With HSE06, we obtain for BaSrNi2O6 in P-6m2 (remark: doubtful: the cell and its end members may not have kept one structure) a formation energy referenced to the P63/mmc phases of BaNiO3 and SrNiO3 of 11.25 meV/atom.